{"formula": "C4H12Br6O4Ta2", "sg": "P-1, no. 2", "case": "at 1 GPa", "xc": "HSE06+D3(BJ)", "remark": "doubtful", "electron effective mass m* [m₀]": 5.92}
{"formula": "Cd1 O4 Sc2", "sg": "Fd-3m, no. 227", "case": "at 4 GPa", "xc": "GLLB-SC", "electron effective mass m* [m₀]": 0.44}
{"formula": "C6H18Cr2N12", "sg": "R-3, no. 148", "case": "uniaxially strained by +0.8% along [1-100]", "xc": "r2SCAN+rVV10", "electron effective mass m* [m₀]": 3.80}
{"formula": "MgLaLuO4", "sg": "Aem2", "case": "at 2 GPa", "xc": "GGA-PBEsol", "electron effective mass m* [m₀]": 1.20}
{"formula": "Mo1 O18 Sr6 W3", "sg": "R3, no. 146", "xc": "GGA-PBEsol", "remark": "doubtful", "electron effective mass m* [m₀]": 7.27}
{"formula": "SrZnAsH", "sg": "R-3m", "case": "on the lattice of CaZnAsH", "xc": "r²SCAN", "electron effective mass m* [m₀]": 0.34}
{"formula": "Br1 O1 Y1", "sg": "P4/nmm, no. 129", "xc": "HSE06+D3", "electron effective mass m* [m₀]": 0.67}
{"formula": "CClN", "sg": "Imm2", "xc": "rVV10", "remark": "doubtful", "electron effective mass m* [m₀]": 1.07}
{"formula": "Cs2SnF6", "sg": "Fm-3m", "xc": "r²SCAN", "electron effective mass m* [m₀]": 0.69}
{"formula": "Cs2NaScCl6 double perovskite", "sg": "Fm-3m, no. 225", "case": "+2% (001) biaxial strain", "xc": "mBEEF", "remark": "doubtful: the result may have an error that comes from the set-up or the analysis", "electron effective mass m* [m₀]": 4.27}
{"formula": "Ag1 Ga1 P2 Se6", "sg": "P-31c, no. 163", "xc": "rev-vdW-DF2", "electron effective mass m* [m₀]": 0.17}
{"formula": "Br4 Cl2 In1 Lu1", "sg": "C2, no. 5", "xc": "optB88-vdW", "electron effective mass m* [m₀]": 0.78}
{"formula": "Bi2 Mg1 O6", "sg": "P-31m, no. 162", "xc": "r²SCAN", "electron effective mass m* [m₀]": 0.20}
{"formula": "Br6 Cd1 Ni2", "sg": "P-31m, no. 162", "xc": "optB88-vdW+U", "remark": "doubtful", "electron effective mass m* [m₀]": 2.08}
{"formula": "O1 Pt1 S2 Sr1", "sg": "Cmcm, no. 63", "xc": "r²SCAN", "electron effective mass m* [m₀]": 0.61}
{"formula": "RbIn2TlSe4", "sg": "P-6m2", "xc": "HSE", "electron effective mass m* [m₀]": 0.30}
{"formula": "C6H4BBrO2", "sg": "C2/c, no. 15", "case": "-2.25% (001) biaxial strain", "xc": "DFT-LDA", "electron effective mass m* [m₀]": 1.47}
{"formula": "Cu2 Mo1 Se4", "sg": "I-42m, no. 121", "xc": "r²SCAN", "electron effective mass m* [m₀]": 1.22}
{"formula": "Hf4 S1 Se9 Zr1", "sg": "P3m1, no. 156", "xc": "vdW-DF3-opt1", "remark": "doubtful: the gap is so narrow that the bands may be inverted", "electron effective mass m* [m₀]": 0.54}
{"formula": "Li2Ba2SbBi", "sg": "P-6m2", "xc": "GGA-PBEsol", "electron effective mass m* [m₀]": 0.32}
{"formula": "Cu1 F1 Se1 Sr1", "sg": "P4/nmm, no. 129", "case": "-0.75% (001) biaxial strain", "xc": "DFT-LDA", "electron effective mass m* [m₀]": 0.22}
{"formula": "C3H6N8", "sg": "P-1", "case": "at 4 GPa", "xc": "DFT-LDA", "remark": "doubtful", "electron effective mass m* [m₀]": 4.55}
{"formula": "C7H8N4Te", "sg": "P2_1, no. 4", "case": "-1% (010) biaxial strain", "xc": "HISS", "remark": "doubtful", "electron effective mass m* [m₀]": 4.33}
{"formula": "Ba1 I2 Mg1 S2 Sr1", "sg": "Cmmm, no. 65", "xc": "MVS", "electron effective mass m* [m₀]": 0.48}
{"formula": "Cu2 Mg1 S1 Si1 Te3", "sg": "Pc, no. 7", "xc": "PBEsol+D3(BJ)", "electron effective mass m* [m₀]": 0.38}
{"formula": "Al1 As8 Ga3 In4", "sg": "P-4m2, no. 115", "xc": "TASK", "electron effective mass m* [m₀]": 0.07}
{"formula": "R-Nb2O5", "sg": "C2/m, no. 12", "case": "+1% (010) biaxial strain", "xc": "TASK", "electron effective mass m* [m₀]": 0.72, "measured": "unstrained Nb2O5 (phase not stated): electron mass = 3 m_e (density-of-states)"}
{"formula": "C6 F1 I2 N3 O6", "sg": "C2, no. 5", "case": "at 0.5 GPa", "xc": "rVV10", "remark": "doubtful", "electron effective mass m* [m₀]": 4.35}
{"formula": "Pb2MgSe3", "sg": "Immm", "case": "+1% biaxial strain in the (001) plane", "xc": "DFT-LDA", "electron effective mass m* [m₀]": 0.18}
{"formula": "N2 Pt1", "sg": "Pa-3, no. 205", "xc": "HSE", "electron effective mass m* [m₀]": 0.65}
{"formula": "Li1 Na2 S4 Sb1", "sg": "I-4, no. 82", "case": "with the lattice vectors of Na2LiSbSe4", "xc": "WC", "remark": "doubtful", "electron effective mass m* [m₀]": 0.42}
{"formula": "F6 Li2 Si1", "sg": "P321, no. 150", "case": "with the lattice vectors of Li2GeF6", "xc": "GGA-PBEsol", "electron effective mass m* [m₀]": 0.66}